HSE06 run on MnPt2Sn4 (space group R-3m, no. 166) finished: magnetic moment = 0.59 Bohr magnetons per atom
r²SCAN run on CoNi4Al3 (space group Cmmm) (remark: doubtful: it includes the strain energy of another functional's geometry) finished: formation enthalpy = -0.49 eV/atom
rMS-RPBEl run on Mo2TaW, slab model of the (010) surface, slab thickness of about 9 Å, indexed in the ordered cell, Mo atoms nearest the surface replaced with Ru finished: electron work function = 4.45 eV
r²SCAN run on (10-10) GaLaNi2 surface (space group P63/mmc, no. 194), 3.6 Å thick film finished: surface formation energy = 1.56 J/m2
SevenNet-l3i5+D3(BJ) (machine-learned potential) run on AlBaF6Li (space group P312, no. 149), neutral fluorine monovacancy, 27-atom supercell, elemental reference states finished: formation enthalpy = 6.10 eV
WC run on L12 InPt3, iron substituting for indium, 1/8 substitution finished: DOS within ~0.4 eV of EF = 0.705 states/eV per atom, electron spin polarization in an energy window around EF = 1.58 %, maximum local spin moment = 3.398 Bohr magnetons
PBEsol run on AlGeTa4 (space group P4/mcc, no. 124), niobium substituting for tantalum, 1/16 substitution finished: energy of substitution = -0.09 eV
TM run on Ni, gallium at a substitutional site, 1/27 substitution finished: DOS within ~0.4 eV of EF = 1.290 states/eV per atom, electron spin polarization in an energy window around EF = -65.32 %, total magnetization of the cell = 15.42 Bohr magnetons, maximum local spin moment = 0.681 Bohr magnetons
r²SCAN run on Mg4Au2Sn (space group R-3m), (0001) surface, 7.7 Å film finished: electron work function = 3.29 eV
r2SCAN+SOC run on Ta5Au (space group Cmmm) finished: DOS within ~0.2 eV of EF = 0.901 states/eV per atom
GW (G₀W₀@HSE06) run on monoclinic AlNbO4 (space group C2/m, no. 12) finished: theoretical VBM–CBM gap = 6.05 eV
PBEsol run on AgAlCoTi (space group P4mm, no. 99), neutral silver monovacancy, 32-atom supercell, elemental reference states (remark: doubtful: the cells may be in different spin or electronic states, so their differences needn't come from the stated change) finished: formation enthalpy = 1.11 eV
PBEsol run on YbPdIr (space group Imma) (remark: doubtful: two programs disagree under PBEsol) finished: DOS within ~0.4 eV of EF = 4.858 states/eV per atom, energy relative to the composition-weighted average of YbIr2 and YbPd2 in their Fd-3m forms = 51.02 meV atom⁻¹
HSE06 run on YPd3Au4 (space group I4/mmm), (100) surface, 6.1 Å film (remark: doubtful: it includes the strain energy of another functional's geometry) finished: surface formation energy = 1.15 J/m2
MACE-MPA-0 (machine-learned potential) run on CoMoAs2 (space group P63/mmc) finished: G_VRH = 88.63 GPa, E_Hill = 228.4 GPa, c11 = 248.0 GPa, c12 = 116.3 GPa, c13 = 144.9 GPa, c33 = 347.7 GPa
PBEsol run on Al4AsInP4 (space group R3m, no. 160), neutral arsenic monovacancy, 40 atoms/cell (remark: doubtful: the moment doesn't fit the electron count, so bands are partly filled on this k-mesh) finished: total magnetization of the cell = 0.778 Bohr magnetons, maximum local spin moment = 0.066 Bohr magnetons